Simulation summary

Crystal; System; Functional; Remark; Result
gas-phase reaction SiCl3(CH2CH2CH3) + Si(O)(OSiH3)3 → SiCl3(CH2CHCH3) + Si(OH)(OSiH3)3; "second reactant: a molecular model of a non-bridging oxygen, which is an Si-O radical; surface modeled: silica"; PBE0-D3(BJ)//ωB97X-D3(BJ); "not checked against measurements; a lower saddle may exist"; activation enthalpy at 298 K (from separated reactants, doublet path) -32.6 kJ/mol
gas-phase reaction ZnH(OtBu) → ZnH(OH) + Me2C=CH2; -; ωB97M(2)//PBE0-D3(BJ); not checked against measurements; activation enthalpy at 298 K (one step) 250.8 kJ/mol
gas-phase reaction CoCp(CO) + C6H5OH → CoH(OC6H5)Cp(CO); "second reactant: a molecular model of a phenolic hydroxyl; surface modeled: an oxidised carbon mask, or a resist"; PBE0-D3(BJ)//ωB97X-D3(BJ); not checked against measurements; activation enthalpy at 298 K (from separated reactants, triplet path) 119.0 kJ/mol
the gas-phase protolysis TaF5 + N2H4 → Ta(NH2NH)F4 + HF; -; PBE0-D3(BJ)//ωB97X-D3(BJ); "the same calculation in ωB97M-V missed its lab check on activation energies; the saddle lies below the separated products"; activation enthalpy at 298 K (from separated reactants, singlet path) 8.8 kJ/mol
gas-phase reaction As(OEt)3 + NH3 → As(NH2)(OEt)2 + EtOH; -; PBE0-D3(BJ); "not checked against measurements; the barrier from the reactants' complex may be much higher"; "activation enthalpy at 298 K (one step, from separated reactants) 77.7 kJ/mol; activation entropy at 298 K and 1 bar (one step, from separated reactants) -162 J/(mol K)"
gas-phase reaction SiMe3Et → SiHMe3 + C2H4; -; ωB97M-V//PBE0-D3(BJ); not checked against measurements; "activation enthalpy at 298 K (one step) 377.9 kJ/mol; Gibbs energy of activation at 298 K and 1 bar (one step) 380 kJ/mol; Gibbs energy of activation at 500 K and 1 bar (one step) 382 kJ/mol; Gibbs energy of activation at 700 K and 1 bar (one step) 384 kJ/mol"
gas-phase reaction cyclo[C(CH3)(SiH3)CHCHCHCH] → cyclo[CH(CH3)CHCHCHCH] + SiH2; -; PBE0-D3(BJ)//ωB97M-V; the same calculation in ωB97M-V missed its lab check on main-group barriers; activation enthalpy at 298 K (one step) 264.9 kJ/mol
gas-phase reaction GaH2(CF3) → GaH + CHF3; -; CCSD(T)//PBE0-D3(BJ); not checked against measurements; activation enthalpy at 298 K (one step) 240.1 kJ/mol